Calculated properties

At the ωB97X-D3(BJ) level, the gas-phase protolysis of Si(CH3)3(N(CH3)2) by CH3CH2OH to Si(CH3)3(OCH2CH3) + HN(CH3)2 shows a length of the newly formed Si–O bond in the first product of 1.66 angstrom, a Mayer bond order (MBO) of the newly formed Si–O bond in the first product of 1.13, a net atomic charge of Si in the first product by Hirshfeld partitioning of 0.43 e, a H-N distance (new bond, second product) of 1.01 angstrom and a MBO(H–N) for the new bond in the second product of 0.98. At the ωB97X-D3(BJ) level, the transition state of the gas-phase ligand exchange Co(acac)2 + SiH2Cl2 → Co(acac)Cl + SiH2ClOC(CH3)(CHC(CH3)(O)) (quartet path; acac: acetylacetonate) shows an interatomic distance R(Si-O) of the incipient bond of 1.80 angstrom and a Mayer bond order (MBO) of the Si–O bond being formed of 0.68. At the B3LYP-D4/C-PCM level, the second transition state in the aqueous cleavage of the Si-O bond of Si(CH3)2(OH)-OSiH3 (a cluster model of a low-k organosilicate) by two HF (3 further explicit waters, etchant at 1 mol/L, its parts already together, associative path; at this point: Si-O breaks and 2 H transfers) shows a length of the Si–O bond to the leaving group of 1.940 angstrom and a magnitude of the imaginary frequency ν‡ of 162 cm⁻¹. At the B3LYP-D4/C-PCM level, the first intermediate species in the mechanism by which OH⁻ splits the Si–O linkage of SiF3–OSi(OH)3 (a molecular cluster model of SiO2) in water (6 further explicit waters, etchant at 1 mol/L, associative path; at this point: adduct) shows a length of the Si–O bond to the leaving group of 1.621 angstrom.